First-principles data

Compound, Symmetry, Functional, Plasma frequency [eV], Root-mean-square Fermi velocity [×10⁵ m/s], ρ·λ [×10⁻¹⁶ Ω m²], Minimum plasma frequency [eV], Maximum plasma frequency [eV], Figure of merit ρλ along the optimal transport axis [×10⁻¹⁶ Ω m²]
Zr6RhSe2, P-62m, r2SCAN, 3.22, 3.78, 18.8, 1.87, 4.91, 8.30